DFT results

Task: estimate the r²SCAN+rVV10 result for the reaction Cl* + H* → HCl(g) (recombinative desorption) at two bonded surface atoms (In-Cl and P-H) on InP (110) surface, otherwise clean (surface supercell of 1.47 nm²).
Answer: Bader charge on the reacting P atom in the transition state -0.86 e, Bader charge on the reacting In atom in the transition state 1.01 e, Bader charge on the reacting H atom in the transition state 0.24 e and Bader charge on the reacting Cl atom in the transition state -0.50 e